At the r2SCAN-D4//PBE0-D3(BJ) level, the gas-phase reaction ZnMe2(PMe3) → ZnMe2 + PMe3 (remark: not checked against measurements) shows a bond dissociation enthalpy, ΔH_298 of 30.3 kJ/mol.

According to transition-state theory on optB88-vdW//r2SCAN+rVV10, dichlorobis(cyclopentadienyl)hafnium adsorbed on a full inhibitor layer of butanethiol (bound by BuSH → C4H9S* + ½ H2; 6.1 per nm²) on clean Cu(111) (1.48 nm² cell, gas at 10 Pa) (remark: not checked against measurements; with estimated vibrations) has a log10 of the equilibrium fractional coverage by the intact molecule at 250 °C, ignoring reactions of -8.4.

At the r2SCAN+rVV10 level, the reaction [C4H12NSi]* + Ru(C6H6)(chd) → [C4H12NSi]Ru(C6H6)* + chd (Ru(C6H6)(chd) = (benzene)(1,3-cyclohexadiene)ruthenium) at a full inhibitor layer of bis(dimethylamino)dimethylsilane (bound by SiMe2(NMe2)2 + H* → SiC4H12N* + C2H7N; 2.1 per nm²) on amorphous SiO2 with 4.1 OH per 100 Å² of surface (1.45 nm² cell) (remark: not checked against measurements; one patch of a glass that a learned potential made; the separated products may be too high; the slab has a lower form) shows an overall energy change of reaction from isolated reactants to isolated products of 2.53 eV.

At the optB88-vdW//PBE0-D3(BJ) level, the gas-phase reaction Mo((CH3)3CN)2(N(CH3)2)2 → Mo((CH3)3CN)2(N(CH3)2) + N(CH3)2 (remark: not checked against measurements) shows a ΔH_298K of reaction of 318.3 kJ/mol.

According to ωB97M-V//ωB97X-D3(BJ), the gas-phase dissociation In(OiPr)3⁻ → In(OiPr)2⁻ + OiPr (remark: not checked against measurements) has a 0 K dissociation energy of 1.91 eV.

According to r2SCAN+rVV10, CO on unpassivated RuAl(110) (coverage 1.00 per nm², intact) has an E_def,surf of 0.08 eV, an adsorbate deformation energy of 0.04 eV, an E_int between the deformed adsorbate and surface of -2.53 eV, a non-local van der Waals contribution to the adsorption energy of -0.13 eV, an adsorption-induced change in zero-point energy of 0.07 eV and a highest harmonic wavenumber of the adsorbate of 2004 cm-1.

According to scalar-relativistic r2SCAN, an isolated pair of neutral Au and Pb atoms (lowest electronic state found, relative to the separate atoms) (remark: not checked against measurements) has a V(r = 0.45 Å) of 8371.4 eV, a V(r = 0.5 Å) of 5839.2 eV, a V(r = 0.6 Å) of 3090.8 eV, a V(r = 0.7 Å) of 1757.9 eV, a V(r = 0.8 Å) of 1040.7 eV and a V(r = 0.9 Å) of 637.6 eV.

At the harmonic transition-state theory on RPBE//rev-vdW-DF2 level, the O-transfer step from adsorbed O3 to the Ir(211) surface, O3* → O2* + O* (remark: it probably has a faster way to split; no saddle, as the path falls straight to the products) shows a log10 of the reverse reaction rate per site in s⁻¹ at unit coverages and 300 °C of -10.9 and a log10 γ at 300 °C, γ = reaction probability per gas-surface collision of 0.0.

According to HSE06 on r2SCAN geometries, a Ga atom (bonded to 4 O; 3.11 Å from the defect) at interstitial H (charge -1; as H on metal; nearest metals Ga at 1.5 Å, Ga at 2.3 Å, Zn at 2.5 Å, Zn at 3.0 Å and Ga at 3.1 Å) in amorphous In-Ga-Zn-O (In:Ga:Zn = 1:1:4) (remark: such values missed their lab check; a learned potential made the glass; usually not the lowest form at this charge; the sign means little, as η is near 1) has a ⁷¹Ga QCC (C_Q) of -7.1 MHz.

At the unimolecular rate theory on ωB97M(2)//PBE0-D3(BJ) level, gaseous Cu(iPr-amd) (10 Pa in 100 Pa of N2, iPr-amd: N,N'-diisopropylacetamidinate) (remark: the same calculation in ωB97M-V missed its lab check on main-group rates; the vapour is mostly oligomers, which may decompose faster; faster routes may be missing) shows a log10 of the total one-step unimolecular decomposition rate by way of monomers in s⁻¹ (100 °C) of -23.7, a log10 of the total one-step unimolecular decomposition rate by way of monomers in s⁻¹ (200 °C) of -13.4, a log10 of the total one-step unimolecular decomposition rate by way of monomers in s⁻¹ (300 °C) of -6.9, a log10 of the total one-step unimolecular decomposition rate by way of monomers in s⁻¹ (400 °C) of -2.6 and a temperature at which the total one-step unimolecular decomposition rate by way of monomers reaches 0.01 s⁻¹ of 420 °C.

At the PBEsol + a Boltzmann size-effect model level, α-Ti [P63/mmc] ((11-20) top surface, current along [0001], single crystal with fully diffuse surfaces) (remark: the lattice has imaginary phonons at 295 K in one or more functionals) shows a resistivity at 295 K for a film thickness of 5 nm of 59.6 uOhm cm, a resistivity at 295 K for a film thickness of 10 nm of 53.1 uOhm cm and a resistivity at 295 K for a film thickness of 20 nm of 50.1 uOhm cm.

According to a collision-limit estimate on r2SCAN-D4//PBE0-D3(BJ), the gas-phase reaction SnMe2(OMe)2 → SnMe(OMe)2 + Me (remark: not checked against measurements) has an upper bound on log10(k∞/s⁻¹) at 200 °C of -9.1, an upper bound on log10(k∞/s⁻¹) at 300 °C of -4.2 and an upper bound on log10(k∞/s⁻¹) at 400 °C of -0.8.

According to PBEsol ΔSCF on r2SCAN+rVV10 geometries, a C atom (in CH3; bonded to 3 H, and to 3 W of the surface) of the adsorbed product of the step SiMe3* → SiMe2* + Me* (earlier: SiMe3(NMe2) dissociates at its bond to NMe2) on clean W(110) (coverage 0.88 per nm²) (remark: not checked against measurements; the product may have lower forms) has a shift in carbon 1s binding energy, after adding the work function of the surface without adsorbate, from that of C bonded to 3 H and one Si in N,N-dimethyltrimethylsilylamine vapour of -0.21 eV.

At the r2SCAN on r2SCAN+rVV10 geometries level, reacted MeSO3H (split into CH3O3S (on Hf) and H (on O)) on OH-terminated m-HfO2(-111) (terminal OH: 2.3 nm⁻², bridging OH: 2.3 nm⁻²) (coverage 0.76 per nm²) (remark: other products may be lower) shows a ΔE_vac (adsorbate-covered minus adsorbate-free surface) of -0.35 eV.

At the HSE06 hybrid DFT level, an osmium dopant on a zirconium site in m-ZrO2 (net spin 2 μB at charge 0 and 1 μB at charge -1) (remark: the host also self-traps holes; such values missed their lab check) shows a luminescence band width at 0 K for capture of a hole by the defect with charge -1 of 0.51 eV.

According to r2SCAN+rVV10, a surface S atom (bonded to H and Zn; accepting 2 H bonds from S, donating an H bond to S; level with the surface's top heavy atom; one of 2 alike) of zinc-blende ZnS(110), with one H2S for each top Zn, a third of them split into SH and H (remark: the surface is metastable, as it has a lower form) has a sulfur–hydrogen bond length of 1.35 Å, a sulfur–zinc bond length of 2.28 Å, a H···S distance as donor D in D–H···S of 2.55 Å and a shortest accepted hydrogen-bond distance r(H···A) with S as donor of 2.39 Å.